First-principles data

Task: estimate the r2SCAN with independent particles and G0W0's gap, at long wavelengths result for alpha-Dy2S3 (gap: G0W0, wavelength: 589, thickness: 500).
Answer: long-wavelength refractive index (IPA) 2.57 and static birefringence Δn (IPA) 0.031

Task: estimate the r2SCAN+U with independent particles and HSE06's gap, at long wavelengths result for RhFeCu2O4 in P2/m, No. 10 (gap: HSE06, wavelength: 193, thickness: 500).
Answer: long-wavelength refractive index (IPA) 2.71 and static birefringence Δn (IPA) 0.153

Q: What does r2SCAN with independent particles and HSE06's gap, at long wavelengths give for SnTi2O6 in C2/c, No. 15 (gap: HSE06, wavelength: 2000, thickness: 500)?
A: The long-wavelength refractive index (IPA) is 2.21 and the static birefringence Δn (IPA) is 0.071.

Task: estimate the r2SCAN with independent particles and HSE06's gap, at long wavelengths result for CdI2-type SiS2 (gap: HSE06, wavelength: 589, thickness: 500).
Answer: long-wavelength refractive index (IPA) 2.62 and static birefringence Δn (IPA) 0.224